First-principles data

When Cd2Sn2NAs3 in C2 is calculated with DFT (PBEsol), the ⟨d⟩ from the N site to its 4 NNs is 2.186 Å.
When InGaAlN3 in Cm is calculated with r2SCAN meta-GGA, the ⟨d⟩ from the N site to its 4 NNs is 2.004 Å.